Calculated properties

Task: estimate the HISS result for a C vacancy with added 3 H near the interface of nitrided SiO2 on the polar faces of 4H-SiC (3.8 Å deep on the 4H-SiC side of interface 1, nitrided SiO2/Si-face 4H-SiC(0001)) (remark: one site in one model; the same calculation in HSE06 missed its lab check).
Answer: +3/+1 CTL referenced to the 4H-SiC VBM 0.32 eV, +1/0 CTL referenced to the 4H-SiC VBM 2.41 eV and 0/-1 CTL referenced to the 4H-SiC VBM 3.03 eV